compound	symmetry	system	method	net spin moment of the cell [μB]	largest spin moment on one atom [μB]
SrGa4O7 (strontium gallium oxide)	C2/c, monoclinic	substitutional Ca impurity at the Ga site (site 2 of 2), substitution level 1/8	GGA-PBEsol	1	0.299